Computed values

r2SCAN gives chalcopyrite ZnSiAs<sub>2</sub> (space group I-42d) a crystallographic density D<sub>x</sub> of 4.71 g/cc, an energy above the lowest-energy combination of other phases of -106 meV atom⁻¹ and a cohesive energy of 3.25 eV per atom. Experimentally, ZnSiAs2 (I-42d) has a density of 4.7 g/cm³ (chalcopyrite).

r2SCAN+rVV10 predicts that monoclinic AgCuHgSiS<sub>4</sub> (space group Pc) (without spin polarization) has a crystallographic density D<sub>x</sub> of 5.37 g/cc and a cohesive energy of 3.60 eV per atom.

r2SCAN predicts that cubic Sr<sub>4</sub>Al<sub>6</sub>O<sub>12</sub>Se (space group I-43m) has a crystallographic density D<sub>x</sub> of 3.22 g/cc, an energy above the lowest-energy combination of other phases of 1 meV atom⁻¹ and a cohesive energy of 6.08 eV per atom.

r2SCAN predicts that triclinic Y<sub>6</sub>Bi<sub>17</sub>VO<sub>36</sub> (space group P1) (without spin polarization) has a crystallographic density D<sub>x</sub> of 7.79 g/cc and a cohesive energy of 4.75 eV per atom.

r2SCAN predicts that trigonal NiCuAl (space group P-3m1) has a crystallographic density D<sub>x</sub> of 7.04 g/cc, an energy above the lowest-energy combination of other phases of 71 meV atom⁻¹, a cohesive energy of 4.43 eV per atom and a density of states at the Fermi energy of 0.39 per eV per atom.

r2SCAN0 predicts that tetragonal Sr<sub>23</sub>Ca<sub>8</sub>CrO<sub>32</sub> (space group P4/mmm) has a crystallographic density D<sub>x</sub> of 4.70 g/cc and an energy above the lowest-energy combination of other phases of 62 meV atom⁻¹.

r2SCAN+rVV10 gives monoclinic RbAlI<sub>3</sub> (space group P2<sub>1</sub>/c) a crystallographic density D<sub>x</sub> of 3.83 g/cc, an energy above the lowest-energy combination of other phases of 13 meV atom⁻¹ and a cohesive energy of 2.91 eV per atom.

r2SCAN+rVV10 predicts that wurtzite AlAs (space group P6<sub>3</sub>mc) has a crystallographic density D<sub>x</sub> of 3.72 g/cc, an energy above the lowest-energy combination of other phases of 6 meV atom⁻¹ and a cohesive energy of 4.00 eV per atom. When AlAs (F-43m) is measured, the density is 3.73 g/cm³ (300 K) and the cohesive energy is 3.78 eV per atom (bulk 3D crystal).

r2SCAN gives BaGeF6 (space group R-3m) a crystallographic density D<sub>x</sub> of 4.87 g/cc, an energy above the lowest-energy combination of other phases of -123 meV atom⁻¹ and a cohesive energy of 4.77 eV per atom. When BaGeF6 (R-3m) is measured, the density is 4.56 g/cm³.

r2SCAN gives tetragonal Th<sub>4</sub>GeSe<sub>3</sub> (space group I4/mmm) a crystallographic density D<sub>x</sub> of 9.58 g/cc, an energy above the lowest-energy combination of other phases of 2 meV atom⁻¹, a cohesive energy of 5.97 eV per atom and a density of states at the Fermi energy of 0.69 per eV per atom.

r2SCAN predicts that orthorhombic Tm<sub>5</sub>Rh<sub>2</sub>In<sub>4</sub> (space group Pbam) has a crystallographic density D<sub>x</sub> of 9.95 g/cc, an energy above the lowest-energy combination of other phases of -6 meV atom⁻¹ and a density of states at the Fermi energy of 0.47 per eV per atom.

r2SCANh gives Nb3SiN (space group Cmcm) a crystallographic density D<sub>x</sub> of 7.62 g/cc and an energy above the lowest-energy combination of other phases of 37 meV atom⁻¹.

r2SCAN predicts that Sm2O2Te (space group I4/mmm) has a crystallographic density D<sub>x</sub> of 7.46 g/cc and an energy above the lowest-energy combination of other phases of -159 meV atom⁻¹.

r2SCAN gives Mg3Al14O24 (space group Cm) a crystallographic density D<sub>x</sub> of 3.61 g/cc, an energy above the lowest-energy combination of other phases of 21 meV atom⁻¹ and a cohesive energy of 6.27 eV per atom.

r2SCAN predicts that trigonal Ru<sub>3</sub>Al<sub>2</sub>Ge (space group P-3m1) has a crystallographic density D<sub>x</sub> of 8.97 g/cc, an energy above the lowest-energy combination of other phases of -17 meV atom⁻¹, a cohesive energy of 5.60 eV per atom and a density of states at the Fermi energy of 0.54 per eV per atom.

r2SCAN+rVV10 gives rhombohedral HgInAsTe (space group R3m) a crystallographic density D<sub>x</sub> of 6.88 g/cc, an energy above the lowest-energy combination of other phases of 26 meV atom⁻¹, a cohesive energy of 2.47 eV per atom and a density of states at the Fermi energy of 0.01 per eV per atom.

r2SCAN gives YHf3Ir2 (space group Pmc21) a crystallographic density D<sub>x</sub> of 13.36 g/cc, an energy above the lowest-energy combination of other phases of 22 meV atom⁻¹, a cohesive energy of 7.05 eV per atom and a density of states at the Fermi energy of 0.80 per eV per atom.

r2SCAN gives Chevrel phase ErMo<sub>6</sub>S<sub>8</sub> a crystallographic density D<sub>x</sub> of 6.12 g/cc, an energy above the lowest-energy combination of other phases of -18 meV atom⁻¹ and a density of states at the Fermi energy of 0.37 per eV per atom.

r2SCAN gives tetragonal ordered Ge<sub>0.5</sub>Si<sub>0.5</sub>O<sub>2</sub> (space group I-4) a crystallographic density D<sub>x</sub> of 2.99 g/cc, an energy above the lowest-energy combination of other phases of 58 meV atom⁻¹ and a cohesive energy of 5.65 eV per atom.

r2SCAN predicts that orthorhombic Zr<sub>2</sub>NbC<sub>3</sub> (space group Pnma) has a crystallographic density D<sub>x</sub> of 6.95 g/cc, an energy above the lowest-energy combination of other phases of 14 meV atom⁻¹, a cohesive energy of 7.65 eV per atom and a density of states at the Fermi energy of 0.25 per eV per atom.

r2SCAN+rVV10 gives hexagonal ScCrC<sub>2</sub> (space group P6<sub>3</sub>/mmc) a crystallographic density D<sub>x</sub> of 4.86 g/cc, an energy above the lowest-energy combination of other phases of -8 meV atom⁻¹, a cohesive energy of 6.26 eV per atom and a density of states at the Fermi energy of 0.36 per eV per atom.

r2SCAN+D4 predicts that rhombohedral Pt<sub>2</sub>Te<sub>3</sub> (space group R-3m) has a crystallographic density D<sub>x</sub> of 10.64 g/cc, an energy above the lowest-energy combination of other phases of -2 meV atom⁻¹ and a density of states at the Fermi energy of 0.26 per eV per atom.

optB86b-vdW predicts that monoclinic DyClF<sub>2</sub> (space group P2<sub>1</sub>/m) has a crystallographic density D<sub>x</sub> of 6.27 g/cc and an energy above the lowest-energy combination of other phases of -10 meV atom⁻¹.

r2SCAN gives triclinic ordered Cd<sub>0.125</sub>Zn<sub>1.875</sub>SiO<sub>5</sub> (space group P1) a crystallographic density D<sub>x</sub> of 3.70 g/cc, an energy above the lowest-energy combination of other phases of 118 meV atom⁻¹ and a cohesive energy of 4.58 eV per atom.

r2SCAN+rVV10 predicts that PrAgAsP (space group Pnma) has a crystallographic density D<sub>x</sub> of 6.99 g/cc, an energy above the lowest-energy combination of other phases of 2 meV atom⁻¹ and a density of states at the Fermi energy of 0.10 per eV per atom.

r2SCAN+rVV10 predicts that C6H5ON2Cl (space group P21/c) has a crystallographic density D<sub>x</sub> of 1.65 g/cc, an energy above the lowest-energy combination of other phases of 268 meV atom⁻¹ and a cohesive energy of 4.98 eV per atom.

r2SCAN+rVV10 predicts that tetragonal Ti<sub>2</sub>Ga<sub>2</sub>Al (space group P4/m) has a crystallographic density D<sub>x</sub> of 5.65 g/cc, an energy above the lowest-energy combination of other phases of 8 meV atom⁻¹, a cohesive energy of 4.43 eV per atom and a density of states at the Fermi energy of 0.55 per eV per atom.

r2SCAN predicts that tetragonal AcSnO (space group P4/nmm) has a crystallographic density D<sub>x</sub> of 7.84 g/cc, an energy above the lowest-energy combination of other phases of -66 meV atom⁻¹, a cohesive energy of 5.52 eV per atom and a density of states at the Fermi energy of 0.22 per eV per atom.

r2SCAN+U gives orthorhombic DyFeO<sub>3</sub> a crystallographic density D<sub>x</sub> of 7.87 g/cc and an energy above the lowest-energy combination of other phases of -18 meV atom⁻¹. As measured, it has a density of 7.82 g/cm³ (perovskite, from unit-cell volume).

r2SCAN+rVV10 gives monoclinic TiS<sub>3</sub> (space group P2<sub>1</sub>/m) (without spin polarization) a crystallographic density D<sub>x</sub> of 3.22 g/cc and a cohesive energy of 4.70 eV per atom. Experiment gives TiS3 (P21/m) a density of 3.25 g/cm³ (x-ray).

r2SCAN+rVV10 predicts that monoclinic Hf<sub>4</sub>O (space group P2/m) has a crystallographic density D<sub>x</sub> of 13.42 g/cc, a cohesive energy of 7.12 eV per atom and a density of states at the Fermi energy of 0.467 per eV per atom.

r2SCAN gives monoclinic Sc<sub>3</sub>S<sub>4</sub> (space group C2/m) a crystallographic density D<sub>x</sub> of 3.10 g/cc, an energy above the lowest-energy combination of other phases of -12 meV atom⁻¹, a cohesive energy of 5.62 eV per atom and a density of states at the Fermi energy of 0.30 per eV per atom.